First-principles data

- interfacial Si dangling bond (O₂Si back-bonds) at the Si(111)/SiO$_{2}$ interface, 1.4 Å into the amorphous SiO2 from interface 1, total charge 0, reaction: Si• + HCl → Si-Cl + H: LC-ωPBE (remark: one path at one site in one model; the released atom ends up bonded, not free; an end point may not be fully relaxed; more than one step, with one saddle converged; not checked against measurements) energy of the transition state relative to the neutral dangling bond alone and HCl in the gas 0.95 eV
- Ge dangling bond with two Ge and one Si back-bond near the SiO$_{2}$/Si$_{0.25}$Ge$_{0.75}$(001) interface, the Si$_{0.25}$Ge$_{0.75}$ relaxed, 0.5 Å into the Si0.25Ge0.75 from interface 2, total charge 0, reaction: Ge• + HCl → Ge-Cl + H: LC-ωPBE (remark: one path at one site in one model; the released atom ends up bonded, not free; an end point may not be fully relaxed; more than one step, with one saddle converged; not checked against measurements) energy of the transition state relative to the neutral dangling bond alone and HCl in the gas 1.46 eV